Calculated properties

Q: What does HSE06+D3 give for defect chalcopyrite ZnIn₂Te₄?
A: The magnetic moment per atom is 0.00 μ_B/atom.

Task: estimate the r2SCAN+U result for Ga1 O5 V2 (space group P-1).
Answer: magnetic moment per atom 0.00 μ_B/atom

Task: estimate the r2SCAN+rVV10 result for Fe3GaSi2 (space group P212121).
Answer: magnetic moment per atom 0.73 μ_B/atom

Task: estimate the r²SCAN result for Al2 Co3 Fe1 (space group P-3m1).
Answer: magnetic moment per atom 0.85 μ_B/atom

Task: estimate the r²SCAN result for In1 La4 (space group I4/m).
Answer: magnetic moment per atom 0.00 μ_B/atom

Q: What does GGA-PBEsol give for Bi1 Sn1 Ti6 (space group Pm-3)?
A: The magnetic moment per atom is 0.00 μ_B/atom.

Q: What does HSE give for Cu1 S1 Sb1 (space group Pnma)?
A: The magnetic moment per atom is 0.00 μ_B/atom.

Q: What does r²SCAN give for Nb1 P1 (space group P-6m2)?
A: The magnetic moment per atom is 0.00 μ_B/atom.